Simulation summary

[DFT-PBEsol] trigonal Fr2BiF6 (P-3m1): shear modulus (Hill average) = 8.87 GPa, Young's modulus (Hill average) = 23.25 GPa, elastic constant C11 = 34.77 GPa, elastic constant C12 = 16.50 GPa, elastic constant C13 = 14.72 GPa, elastic constant C33 = 25.23 GPa
[DFT-r2SCAN] In3GaSe4 (Pm-3m) (remark: doubtful): shear modulus (Hill average) = 22.84 GPa, Young's modulus (Hill average) = 60.87 GPa, energy of mixing from InSe and GaSe in the Fm-3m structure = 7.942 meV/atom, Poisson's ratio (Hill average) = 0.333, longitudinal speed of sound in a polycrystal = 3.804 km/s, transverse speed of sound in a polycrystal = 1.905 km/s
[EAM (force field)] Ta4Mo5 (I4/mmm): shear modulus (Hill average) = 93.67 GPa, Young's modulus (Hill average) = 247.7 GPa, elastic constant C11 = 344.3 GPa, elastic constant C12 = 180.9 GPa, elastic constant C13 = 176.6 GPa, elastic constant C33 = 335.3 GPa
[PET-OMat-S (machine-learned potential)] hexagonal MgFe2 (P63/mmc): shear modulus (Hill average) = 59.84 GPa, Young's modulus (Hill average) = 147.7 GPa, elastic constant C11 = 177.7 GPa, elastic constant C12 = 57.72 GPa, elastic constant C13 = 44.75 GPa, elastic constant C33 = 182.7 GPa
[MACE-MPA-0 (machine-learned potential)] rhombohedral AgInSn (R3m): shear modulus (Hill average) = 6.93 GPa, Young's modulus (Hill average) = 19.84 GPa, elastic constant C11 = 53.50 GPa, elastic constant C12 = 41.26 GPa, elastic constant C13 = 44.26 GPa, elastic constant C33 = 73.95 GPa
[PET-MAD-S 1.6 (machine-learned potential)] monoclinic ordered Ba0.5Sr0.25Ca0.25Se (P2/m): shear modulus (Hill average) = 27.77 GPa, Young's modulus (Hill average) = 68.73 GPa, Poisson's ratio (Hill average) = 0.237, longitudinal speed of sound in a polycrystal = 4.181 km/s, transverse speed of sound in a polycrystal = 2.454 km/s, elastic Debye temperature = 254.2 K
[PET-MAD-S 1.6 (machine-learned potential)] tetragonal ordered Ba0.5Sr0.5Po (P4/mmm): shear modulus (Hill average) = 17.48 GPa, Young's modulus (Hill average) = 44.25 GPa, energy of mixing from BaPo and SrPo in the Fm-3m structure = 25.58 meV/atom, Poisson's ratio (Hill average) = 0.266, longitudinal speed of sound in a polycrystal = 2.967 km/s, transverse speed of sound in a polycrystal = 1.675 km/s
[PET-OMat-S (machine-learned potential)] tetragonal TiNbSb (P4/nmm): shear modulus (Hill average) = 68.54 GPa, Young's modulus (Hill average) = 175.2 GPa, elastic constant C11 = 195.7 GPa, elastic constant C12 = 106.9 GPa, elastic constant C13 = 77.04 GPa, elastic constant C33 = 275.5 GPa
[PET-OMat-S (machine-learned potential)] rhombohedral Ni3Cu4 (R3m): shear modulus (Hill average) = 69.74 GPa, Young's modulus (Hill average) = 183.9 GPa, elastic constant C11 = 292.8 GPa, elastic constant C12 = 119.5 GPa, elastic constant C13 = 99.24 GPa, elastic constant C33 = 301.8 GPa
[PET-MAD-S 1.6 (machine-learned potential)] orthorhombic Cu2GeSTe2 (Imm2): shear modulus (Hill average) = 22.16 GPa, Young's modulus (Hill average) = 59.10 GPa, Poisson's ratio (Hill average) = 0.333, longitudinal speed of sound in a polycrystal = 3.959 km/s, transverse speed of sound in a polycrystal = 1.980 km/s, elastic Debye temperature = 229.8 K
[PET-OMat-S (machine-learned potential)] tetragonal ordered CsCaAs0.25P0.25Sb0.5 (I4mm): shear modulus (Hill average) = 9.65 GPa, Young's modulus (Hill average) = 24.28 GPa, highest zone-centre vibration of the computed cell = 227.4 cm⁻¹, energy of mixing from Cs2Ca2AsSb and Cs2Ca2PSb in the P4mm structure = -0.348 meV/atom, Poisson's ratio (Hill average) = 0.258, longitudinal speed of sound in a polycrystal = 2.883 km/s
[PET-OMat-S (machine-learned potential)] YScPt2 (Fm-3m): shear modulus (Hill average) = 16.81 GPa, Young's modulus (Hill average) = 48.17 GPa, elastic constant C11 = 177.1 GPa, elastic constant C12 = 90.77 GPa, elastic constant C44 = 7.83 GPa, Poisson's ratio (Hill average) = 0.433
[rVV10] Ag2TeI6 (P-31m): shear modulus (Hill average) = 5.88 GPa, Young's modulus (Hill average) = 15.98 GPa, elastic constant C11 = 34.55 GPa, elastic constant C12 = 15.22 GPa, elastic constant C13 = 12.21 GPa
[PET-MAD-S 1.6 (machine-learned potential)] tetragonal Hf4ZrBN4 (I4/m): shear modulus (Hill average) = 157.1 GPa, Young's modulus (Hill average) = 377.8 GPa, elastic constant C11 = 459.4 GPa, elastic constant C12 = 97.78 GPa, elastic constant C13 = 70.84 GPa, elastic constant C33 = 507.1 GPa
[PET-OMat-S (machine-learned potential)] monoclinic ordered Ga0.2Al0.8P0.8As0.2 (Cm): shear modulus (Hill average) = 45.51 GPa, Young's modulus (Hill average) = 114.3 GPa, Poisson's ratio (Hill average) = 0.255, Vickers hardness (empirical estimate) = 6.872 GPa, longitudinal speed of sound in a polycrystal = 6.884 km/s, transverse speed of sound in a polycrystal = 3.946 km/s
[EAM (force field)] hexagonal Mg2PtAl (P63/mmc): shear modulus (Hill average) = 13.42 GPa, Young's modulus (Hill average) = 37.04 GPa, elastic constant C11 = 93.45 GPa, elastic constant C12 = 74.71 GPa, elastic constant C13 = 43.06 GPa, elastic constant C33 = 42.11 GPa
[SevenNet-l3i5 (machine-learned potential)] monoclinic Au3Ag8 (C2/m): shear modulus (Hill average) = 22.05 GPa, Young's modulus (Hill average) = 61.81 GPa, Poisson's ratio (Hill average) = 0.402, longitudinal speed of sound in a polycrystal = 3.326 km/s, transverse speed of sound in a polycrystal = 1.348 km/s, elastic Debye temperature = 173.1 K
[GAM] chalcopyrite BeSiP2: shear modulus (Hill average) = 75.86 GPa, Young's modulus (Hill average) = 179.4 GPa, elastic constant C11 = 170.7 GPa, elastic constant C12 = 52.60 GPa, elastic constant C13 = 56.30 GPa, elastic constant C33 = 176.8 GPa
[PET-OMat-S (machine-learned potential)] orthorhombic ordered Hf0.5Zr0.5Ag (Cmm2): shear modulus (Hill average) = 47.47 GPa, Young's modulus (Hill average) = 123.8 GPa, elastic constant C11 = 138.4 GPa, elastic constant C12 = 89.44 GPa, elastic constant C13 = 87.11 GPa, elastic constant C33 = 141.5 GPa
[SevenNet-l3i5 (machine-learned potential)] Nb5MoC6 (P-62m): shear modulus (Hill average) = 137.8 GPa, Young's modulus (Hill average) = 351.6 GPa, highest zone-centre vibration of the computed cell = 683.0 cm⁻¹, energy of mixing from MoC and NbC in the P-6m2 structure = 18.14 meV/atom, Poisson's ratio (Hill average) = 0.276, longitudinal speed of sound in a polycrystal = 7.705 km/s
[PET-MAD-S 1.6 (machine-learned potential)] tetragonal Ti5WZn2 (I4/mmm): shear modulus (Hill average) = 37.55 GPa, Young's modulus (Hill average) = 102.2 GPa, elastic constant C11 = 198.2 GPa, elastic constant C12 = 71.71 GPa, elastic constant C13 = 103.4 GPa, elastic constant C33 = 146.5 GPa
[SevenNet-l3i5 (machine-learned potential)] hexagonal KCuTe (P-6m2): shear modulus (Hill average) = 13.84 GPa, Young's modulus (Hill average) = 35.54 GPa, elastic constant C11 = 78.43 GPa, elastic constant C12 = 37.37 GPa, elastic constant C13 = 9.38 GPa, elastic constant C33 = 26.42 GPa
[DFT-r2SCAN] tetragonal SnTiO3 (P4mm): shear modulus (Hill average) = 39.02 GPa, Young's modulus (Hill average) = 100.1 GPa, elastic constant C11 = 196.9 GPa, elastic constant C12 = 90.72 GPa, elastic constant C13 = 56.20 GPa, elastic constant C33 = 58.64 GPa
[PET-OMat-S (machine-learned potential)] orthorhombic Fe6Pt5Ni (Immm): shear modulus (Hill average) = 84.69 GPa, Young's modulus (Hill average) = 220.0 GPa, Poisson's ratio (Hill average) = 0.299, longitudinal speed of sound in a polycrystal = 4.596 km/s, transverse speed of sound in a polycrystal = 2.462 km/s, elastic Debye temperature = 343.3 K
[DFT-PBEsol] orthorhombic Pb3TeO4I2 (Amm2): shear modulus (Hill average) = 23.84 GPa, Young's modulus (Hill average) = 60.86 GPa, Poisson's ratio (Hill average) = 0.276, longitudinal speed of sound in a polycrystal = 3.086 km/s, transverse speed of sound in a polycrystal = 1.716 km/s
[MACE-MPA-0 (machine-learned potential)] tetragonal Hf3Se (I-4): shear modulus (Hill average) = 53.46 GPa, Young's modulus (Hill average) = 142.7 GPa, elastic constant C11 = 201.7 GPa, elastic constant C12 = 120.3 GPa, elastic constant C13 = 104.3 GPa, elastic constant C33 = 233.7 GPa
[DFT-r2SCAN] orthorhombic ordered Hg0.25Zn0.75Te (Pmm2): shear modulus (Hill average) = 22.09 GPa, Young's modulus (Hill average) = 57.31 GPa, Poisson's ratio (Hill average) = 0.297, longitudinal speed of sound in a polycrystal = 3.489 km/s, transverse speed of sound in a polycrystal = 1.875 km/s, elastic Debye temperature = 200.7 K
[DFT-PBEsol] tetragonal TaW4Mo5 (P4/mmm): shear modulus (Hill average) = 136.7 GPa, Young's modulus (Hill average) = 354.6 GPa, elastic constant C11 = 506.7 GPa, elastic constant C12 = 187.4 GPa, elastic constant C13 = 180.7 GPa, elastic constant C33 = 504.2 GPa
[DFT-PBEsol] monoclinic MgMnF4 (C2/c): shear modulus (Hill average) = 35.92 GPa, Young's modulus (Hill average) = 94.35 GPa, largest spin moment on one atom = 4.358 μB, Poisson's ratio (Hill average) = 0.313, longitudinal speed of sound in a polycrystal = 5.929 km/s, transverse speed of sound in a polycrystal = 3.092 km/s
[PET-OMat-S (machine-learned potential)] hexagonal Y3Rh2NiIn3 (P-62m): shear modulus (Hill average) = 28.06 GPa, Young's modulus (Hill average) = 76.00 GPa, elastic constant C11 = 122.3 GPa, elastic constant C12 = 70.61 GPa, elastic constant C13 = 76.95 GPa, elastic constant C33 = 94.59 GPa
[PET-OMat-S (machine-learned potential)] tetragonal ordered MnFe2Mg0.5Zn0.5N (I4/mmm): shear modulus (Hill average) = 57.13 GPa, Young's modulus (Hill average) = 135.5 GPa, highest zone-centre vibration of the computed cell = 562.8 cm⁻¹, energy of mixing from MnFe2ZnN and MnFe2MgN in the P4/mmm structure = 3.480 meV/atom, Poisson's ratio (Hill average) = 0.186, longitudinal speed of sound in a polycrystal = 4.689 km/s
[rVV10] hexagonal SnZnS2 (P63mc): shear modulus (Hill average) = 16.08 GPa, Young's modulus (Hill average) = 42.60 GPa, elastic constant C11 = 75.70 GPa, elastic constant C12 = 35.68 GPa